1. Sr5Ga2Al3Sn (P-6m2, hexagonal): r2SCAN meta-GGA elastic stiffness C11 75.5 GPa, elastic stiffness C12 24.3 GPa, elastic stiffness C13 20.9 GPa, elastic stiffness C33 78.5 GPa, elastic stiffness C44 26.8 GPa
2. Y7CoI12 (R-3): r2SCAN+rVV10 main component Vzz of the EFG tensor at Co -0.65 ×10²¹ V/m², asymmetry parameter η of the Co EFG tensor 0.00, magnitude of the Co quadrupole coupling constant 6.63 MHz, highest Co NQR frequency 1.42 MHz
3. Cu5AgAu2 (Pbam, orthorhombic): r2SCAN meta-GGA shortest Cu–Au bond length 2.60 Å, Cu–Cu nearest-neighbor distance 2.61 Å, shortest Cu–Ag bond length 2.67 Å
4. Ce2TeSe3 (Pma2): r2SCAN+rVV10 N(EF) with SOC 0.08 per eV per atom
5. Ti2RhPd9 (P4/mmm, tetragonal): r2SCAN meta-GGA magnetic moment per atom 0.0 μB/atom
6. ordered Ba0.5Sr0.5AgAs (P-3m1, trigonal): r2SCAN+rVV10 conduction-band effective mass 0.08 m₀
7. KMgAs (P4/nmm, tetragonal): r2SCAN+rVV10 magnitude of the Mg quadrupole coupling constant 2.69 MHz, highest Mg NQR frequency 0.808 MHz, main component Vzz of the EFG tensor at As 1.10 ×10²¹ V/m², asymmetry parameter η of the As EFG tensor 0.00, magnitude of the As quadrupole coupling constant 8.30 MHz, highest As NQR frequency 4.15 MHz
8. La2PtSn3 (Pmm2, orthorhombic): r2SCAN meta-GGA enthalpy of formation -0.9 eV per atom
9. Nb2PdPt9 (P4/mmm, tetragonal): r2SCAN meta-GGA ε2^inter(3 eV) 26, ε2^inter(5 eV) 6.8
10. EuCuGa2 (Cmcm, orthorhombic), recoil-free γ-ray resonance absorption by europium-151: r2SCAN meta-GGA isomer shift (IS) at the Eu site relative to EuF3 -8.4 mm/s, e²qQ for Eu 14.04 mm/s, main component Vzz of the EFG tensor at Eu 11.2 ×10²¹ V/m², asymmetry parameter η of the Eu EFG tensor 0.63
11. PuSn2 (I41/amd): r2SCAN meta-GGA modulus of rigidity 29.3 GPa, Young's modulus E 75.5 GPa, negative ratio of transverse to axial strain 0.29, density ρ 10.2 g/cm3, hydrostatic bulk modulus 59.4 GPa, universal elastic anisotropy index 0.43
12. Hf4InSn (Cmmm, orthorhombic): r2SCAN meta-GGA ε2^inter(0.5 eV) 22, ε2^inter(0.75 eV) 21, ε2^inter(1 eV) 32, ε2^inter(1.25 eV) 31, ε2^inter(1.5 eV) 31, ε2^inter(2 eV) 26
13. SrCo4In6 (Fmm2, orthorhombic): r2SCAN meta-GGA magnetic polarization J 0.31 T, spin polarization of the density of states at the Fermi level 85 %
14. YScNiRu (P4mm, tetragonal): r2SCAN meta-GGA enthalpy of formation -0.4 eV per atom
15. Ti2CuZn (Fm-3m, cubic): r2SCAN meta-GGA real permittivity ε′ at 633 nm 3.8, imaginary part of the dielectric constant at a wavelength of 633 nm 18
16. Y2NiAu (Amm2, orthorhombic): r2SCAN meta-GGA Y 4d PDOS per atom integrated over occupied states 2.1, centroid of the occupied Y 4d PDOS (EF = 0) -2.11 eV, Ni 3d PDOS per atom integrated over occupied states 8.9, centroid of the occupied Ni 3d PDOS (EF = 0) -1.61 eV, Au 5d PDOS per atom integrated over occupied states 9.5, centroid of the occupied Au 5d PDOS (EF = 0) -5.50 eV
17. Cs2Li2PuO6 (R-3m, rhombohedral): r2SCAN meta-GGA Cs 5p PDOS per atom integrated over occupied states 5.9, centre of gravity of the occupied Cs 5p states with respect to the top of the valence band -6.60 eV, Pu 6d PDOS per atom integrated over occupied states 1.7, centre of gravity of the occupied Pu 6d states with respect to the top of the valence band -2.98 eV, Pu 5f PDOS per atom integrated over occupied states 4.7, centre of gravity of the occupied Pu 5f states with respect to the top of the valence band -2.15 eV
18. LaMgFe2Al7 (Pbam, orthorhombic): r2SCAN meta-GGA modulus of rigidity 64.5 GPa, Young's modulus E 155 GPa, negative ratio of transverse to axial strain 0.20, density ρ 4.07 g/cm3, hydrostatic bulk modulus 86.8 GPa, universal elastic anisotropy index 0.25
19. ordered Hf0.8Ti0.2C (I4/m, tetragonal): r2SCAN meta-GGA (remark: metallic, and in good metals electrons carry most of the heat) K/μ 1.30, longitudinal sound velocity vL 6.64 km/s, transverse elastic wave velocity vt 4.09 km/s, average elastic wave velocity vm 4.52 km/s, Debye temperature (ΘD) 586 K, κ_min 1.6 W/(m·K)
20. CaAg2CoF6 (P21/c): r2SCAN+U mean net atomic charge of Ag from Bader analysis 0.78 e, mean net atomic charge of Ca from Bader analysis 1.67 e, mean net atomic charge of Co from Bader analysis 1.55 e, mean net atomic charge of F from Bader analysis -0.80 e
21. CsRb2ThI8 (P2/m, monoclinic): r2SCAN+rVV10 mean net atomic charge of Cs from Bader analysis 0.86 e, mean net atomic charge of Rb from Bader analysis 0.83 e, mean net atomic charge of Th from Bader analysis 2.23 e, mean net atomic charge of I from Bader analysis -0.59 e
22. Hf2PtGa2 (P4/mbm, tetragonal): r2SCAN meta-GGA real permittivity ε′ at 633 nm 9.1, imaginary part of the dielectric constant at a wavelength of 633 nm 19
23. TiSnO4 (Cm, monoclinic): r2SCAN meta-GGA bulk modulus K 198 GPa
24. Ba2CaGa3Sn4 (P-4m2, tetragonal): r2SCAN meta-GGA ε2^inter(0.5 eV) 51, ε2^inter(0.75 eV) 36, ε2^inter(1 eV) 23, ε2^inter(1.25 eV) 21, ε2^inter(1.5 eV) 24, ε2^inter(2 eV) 20